Simulation summary

crystal	system	theory	remark	result
the aqueous half-reaction [VOCl(OH)(H2O)3]⁺ + e⁻ ⇌ [VOCl(OH)(H2O)2] + H2O	-	PBE0-D3(BJ)/SMD//B3LYP-D4 with no outer waters and a literature proton hydration energy	the same calculation in ωB97M-V/SMD missed its lab check; the method's mean absolute error on like measurements is 0.38 V	standard potential E° vs. SHE 1.39 V
the gas-phase ion-pair formation e⁻ + SiH(NHtBu)2 → SiH(NHtBu)⁻ + NHtBu⁺ (rearranged) + e⁻	-	PBE0-D3(BJ)//ωB97X-D3(BJ)	not checked against measurements	thermochemical threshold at 0 K 7.36 eV
beta-silicon nitride	Alᵢ center, +3 charge state, excluding phonon scattering by free carriers, isotropic average	r2SCAN + T-matrix and Boltzmann transport	this method missed its lab check on dopants that give free carriers; the defect's scattering is probably a little low; this method makes the pure crystal's conductivity far too high	lattice thermal conductivity κ_L (300 K, 1e17 defects/cm³) 205 W/(m K); lattice thermal conductivity at 300 K for a defect concentration of 1 × 10¹⁸ cm⁻³ 202 W/(m K); lattice thermal conductivity (LTC) with 1 × 10^19 defects/cm^3 at T = 300 K 182 W/(m K); lattice thermal conductivity at 300 K for a defect concentration of 1 × 10²⁰ cm⁻³ 115 W/(m K); phonon heat conductivity for 1 × 10²¹ defects per cubic centimeter at 300 K 47.0 W/(m K)
amorphous InGaZnO_x (In/Ga/Zn molar ratio 3/1/2)	O atom (bonded to 2 In and 1 Zn; to 3 In and 1 Zn without the defect; 3.16 Å from the defect) at interstitial H (charge -1; as a hydroxyl; nearest metals Zn at 2.5 Å, Ga at 2.6 Å, Zn at 2.6 Å, Zn at 2.6 Å and In at 2.7 Å)	r²SCAN	such values missed their lab check; a learned potential made the glass; it may ionize in a larger cell; metals trap two of the electrons, and in HSE06 such forms are almost never as stable as charge +1; includes a lasting rearrangement of the glass	C_Q(¹⁷O) 5.75 MHz; η_Q 0.16
fragmentation of gas-phase CF₃OH⁺ to OH⁺ and neutral CF₃	parent molecule: trifluoromethanol	ωB97M-V//ωB97X-D3(BJ)	not checked against measurements	0 K dissociation energy 5.06 eV
otherwise H-covered Si(110)	band of the antisymmetric Si-H stretch of SiH3 bonded to Ge (one mode per cell) at the reacting site before the step SiH3* → SiH* + H2(g) (at two bonded surface atoms (Ge-SiH3 and Ge-H)), 1.3 nm² cell	rev-vdW-DF2	-	mean internuclear distance r of the bonds taking part in the stretch 1.498 Å
aqueous Si(OH)-O at a corner of the cube Si8O12, whose other corners bear H	prior to attack on the bond marked by the dash	ωB97M-V/SMD//B3LYP-D4	-	WBI of the Si–O bond to the leaving group 0.72; intrinsic atomic orbital (IAO) charge on the Si center 1.97 e; net atomic charge of the leaving O from IAO population analysis -1.01 e; E(HOMO) -11.339 eV; LUMO energy level (E_LUMO, potentially a diffuse state) 0.742 eV
gas-phase reaction [PbEt2]2 → 2 PbEt2	-	ωB97M-V//PBE0-D3(BJ)	not checked against measurements	Δ_dissH(298 K) 36.0 kJ/mol; G(products) − G(reactants) at 298 K and 1 bar -19 kJ/mol; G(products) − G(reactants) at 500 K and 1 bar -57 kJ/mol; G(products) − G(reactants) at 700 K and 1 bar -94 kJ/mol
the gas-phase reaction SiH3(NHEt) → SiH4 + HN=CHMe	-	transition-state theory on ωB97M-V//PBE0-D3(BJ)	not checked against measurements	log10 k_uni (s⁻¹) in the high-pressure limit at 200 °C -22.4; log10 k_uni (s⁻¹) in the high-pressure limit at 300 °C -16.3; log10 k_uni (s⁻¹) in the high-pressure limit at 400 °C -11.9
hydroxylated hexagonal La2O3(0001), with 10.0 OH per nm²	surface O atom (bonded to 2 La, and to Hf of the adsorbate; 0.3 Å below the adsorbate-free surface's top heavy atom) beside the adsorbed product of the step O-H* + Hf(NMe2)4 → O-Hf(NMe2)3* + HNMe2, coverage 0.83 per nm²	r2SCAN on r2SCAN+rVV10 geometries	one of several forms of this termination; the surface is metastable, as it has a lower form; the product may have lower forms; a little less sure, as it converged slowly	Bader atomic charge q(O) in the core-hole final state, hole charge counted -0.81 e
ZrO₂ (polar orthorhombic, Pca2_1) co-doped with Al on 12.5% and Ti on 6.25% of cation sites, with charge-compensating vacancies on 3.12% of the O sublattice	zero stress, one Zr₂₆Al₄Ti₂O₆₂ SQS supercell, best unconstrained minimum-energy path found for switching 32 f.u.	r²SCAN	not checked against measurements	ΔE_sw (switching barrier) 8.5 meV per formula unit
near-interface O vacancy with 2 N substituting for 2 adjacent O in model 2 of a-SiO₂ on a-InGaZnO₄	d_int = 2.3 Å (in a-InGaZnO₄, from interface #1)	r²SCAN	one site in one model; one charge is only metastable; the glass itself may hold the carrier; includes a wider rearrangement of the stack; an unsure charge correction; its depth differs with its charge; the same calculation in HSE06 missed its lab check	(+3/+2) charge transition level above the VBM of amorphous InGaZnO₄ 1.64 eV